With DFT (LDA), we obtain for AgCrSnSe4 (space group Imma) a magnetic moment of 0.42 μB per atom.
With DSH, we obtain for Rb₄Zn₂PbSn (space group Amm2, orthorhombic) a calculated widest gap near the Fermi level of 0.878 eV and a calculated gap between filled and empty levels of 0.878 eV.
With DFT (PBEsol), we obtain for a sulfur-for-tellurium substitution (S_Te) (5-fold site) in a sheet of InSbTe₂ (1 in every 16 substituted) a density of states within about 0.4 eV of the Fermi level of 0.297 states/eV per atom.
With MACE-MPA-0 (machine-learned potential), we obtain for Pt3Cu4 (space group R3) an elastic constant C44 of 42.62 GPa, a Poisson's ratio (Hill average) of 0.363, a longitudinal speed of sound in a polycrystal of 4.076 km/s, a transverse speed of sound in a polycrystal of 1.888 km/s and an elastic Debye temperature of 264.4 K.
With r²SCAN+rVV10, we obtain for a two-dimensional (2D) nanosheet of SnZrO₃ (space group R3̄, rhombohedral) (layer count 3) a hole mass (harmonic mean over directions) of 0.593 m_e.
Calculations on a cadmium-for-indium substitution (Cd_In) (site 2 of 2) in TlInBr₃ (space group R3, rhombohedral) (1 in every 6 substituted) with DFT (r2SCAN) yield a substitution energy of 0.25 eV.
Calculations on a Ni₃Si₄(101̄1) slab (space group R3̄m, rhombohedral) (t_film = 9.3 Å) with MVS yield a work function of 5.05 eV.
With DFT (PBEsol), we obtain for the (100) surface of MgLaSn (space group P4/nmm) (4.6 Å film) a surface energy of 0.98 J/m².
With hybrid DFT (HSE06), we obtain for a sulfur-for-oxygen substitution (S_O) (5-fold site) in palmierite-type Ba₃Nb₂O₈ (x_S = 12.5%) a calculated widest gap near the Fermi level of 5.052 eV and a calculated gap between filled and empty levels of 5.052 eV.
With DFT (r2SCAN), we obtain for Cu₃AgGe₄P₄S₄ (space group R3m, rhombohedral) a volume of 19.4 Å³ per atom.
With HSE12s, we obtain for an α-PbO₂(010) slab (t_film = 5.9 Å) a calculated smallest direct gap of 1.635 eV.
Calculations on a Zr₄CoPt(101) slab (space group P4/mcc, tetragonal) (t_film = 8.3 Å) with HSE12+SOC (remark: doubtful: it includes the strain energy of another functional's geometry) yield a surface energy of 1.84 J/m².
Calculations on a (100) film of Pd2Au6Al (about 14 Å thick (on the ordered crystal's own axes)) with DFT (PBEsol) yield a lattice constant a of 2.909 Å, a lattice constant b of 7.083 Å, a mean distance to the nearest neighbour of 2.664 Å and a height between the outermost atoms of 12.78 Å.
Calculations on Li2TlAsSe2S2 (space group Fmm2) with DFT (PBEsol) (remark: doubtful) yield a static dielectric constant of 14.7.
With r²SCAN+SOC, we obtain for a Zn₃S₂Se(110) slab (space group Cmc2₁, orthorhombic) (t_film = 11.3 Å) a surface energy of 0.45 J/m².
Calculations on a two-dimensional (2D) nanosheet of Hf₂ZrSnS₈ (space group Pm, monoclinic) (layer count 2) with TM yield an electron affinity of 5.61 eV.